Computed values

Q: What does r2SCAN meta-GGA give for trigonal intermetallic Ba3Au4Zn2In2 in #164?
A: The interband part of Im ε(ω) at a photon energy of 3 eV is 7.5 and the interband part of Im ε(ω) at a photon energy of 5 eV is 5.5.

Task: estimate the r2SCAN meta-GGA result for tetragonal strontium silver zinc silicide (Sr2AgZn4Si3) in #115.
Answer: interband part of Im ε(ω) at a photon energy of 0.5 eV 22, interband part of Im ε(ω) at a photon energy of 0.75 eV 13, interband part of Im ε(ω) at a photon energy of 1 eV 16, interband part of Im ε(ω) at a photon energy of 1.25 eV 16, interband part of Im ε(ω) at a photon energy of 1.5 eV 14 and interband part of Im ε(ω) at a photon energy of 2 eV 16

Q: What does r2SCAN meta-GGA give for tetragonal lanthanum palladium arsenide (LaPd2As2) in #129?
A: The interband part of Im ε(ω) at a photon energy of 3 eV is 11 and the interband part of Im ε(ω) at a photon energy of 5 eV is 7.9.

Q: What does r2SCAN meta-GGA give for orthorhombic intermetallic LaRhIr in #74?
A: The interband part of Im ε(ω) at a photon energy of 3 eV is 17 and the interband part of Im ε(ω) at a photon energy of 5 eV is 9.8.

Task: estimate the r2SCAN meta-GGA result for orthorhombic intermetallic SrAgGa in #62.
Answer: interband part of Im ε(ω) at a photon energy of 3 eV 6.5 and interband part of Im ε(ω) at a photon energy of 5 eV 4.0

Task: estimate the r2SCAN meta-GGA result for hexagonal scandium palladium silicide (Sc2PdSi3) in #191.
Answer: interband part of Im ε(ω) at a photon energy of 3 eV 15 and interband part of Im ε(ω) at a photon energy of 5 eV 9.0

Task: estimate the r2SCAN meta-GGA result for La2Rh2Au in P4/mbm.
Answer: interband part of Im ε(ω) at a photon energy of 0.5 eV 38, interband part of Im ε(ω) at a photon energy of 0.75 eV 28, interband part of Im ε(ω) at a photon energy of 1 eV 32, interband part of Im ε(ω) at a photon energy of 1.25 eV 29, interband part of Im ε(ω) at a photon energy of 1.5 eV 29 and interband part of Im ε(ω) at a photon energy of 2 eV 25

Task: estimate the r2SCAN meta-GGA result for tetragonal intermetallic ScRh4Zn8 in #139.
Answer: interband part of Im ε(ω) at a photon energy of 0.5 eV 78, interband part of Im ε(ω) at a photon energy of 0.75 eV 28, interband part of Im ε(ω) at a photon energy of 1 eV 23, interband part of Im ε(ω) at a photon energy of 1.25 eV 17, interband part of Im ε(ω) at a photon energy of 1.5 eV 12 and interband part of Im ε(ω) at a photon energy of 2 eV 9.8